the AB-type thermal ALD process for Ir on Ir(111) (A = [Ir(chd)(EtCp)], B = H2O) (doses: 10 Pa for 2 s then 100 Pa for 10 s, with 5 s purges, chd: 1,3-cyclohexadiene) was studied in a mean-field microkinetic model on RPBE//rev-vdW-DF2 (worse than guessing on published processes) (remark: this model missed its lab check; the model has no sink for the precursor's carbon, so any that stays limits growth; no growth of Ir; that may be false, as this functional puts deposition too far uphill), where its net growth per cycle (GPC) of Ir at 100 °C equals 0.00 atoms/nm², its net growth per cycle (GPC) of Ir at 200 °C equals 0.00 atoms/nm², its net growth per cycle (GPC) of Ir at 300 °C equals 0.00 atoms/nm² and its net growth per cycle (GPC) of Ir at 400 °C equals 0.00 atoms/nm².

the IrH(PF3)4/SiH2Cl2 thermal ALD process for IrSi on Si-terminated IrSi(011) (b < a < c) (doses: 10 Pa for 2 s then 100 Pa for 10 s, with 5 s purges) was studied in a mean-field microkinetic model on RPBE//rev-vdW-DF2 (worse than guessing on published processes) (remark: this model missed its lab check; growth from the precursor alone may be false; saturation is unsure, as dense layers rebuild the surface; no growth of IrSi; that may be false, as this functional puts deposition too far uphill), where its net growth per cycle (GPC) of Ir at 100 °C equals 0.00 atoms/nm², its net growth per cycle (GPC) of Si at 100 °C equals 0.00 atoms/nm², its net growth per cycle (GPC) of Ir at 200 °C equals 0.00 atoms/nm² and its net growth per cycle (GPC) of Si at 200 °C equals 0.00 atoms/nm².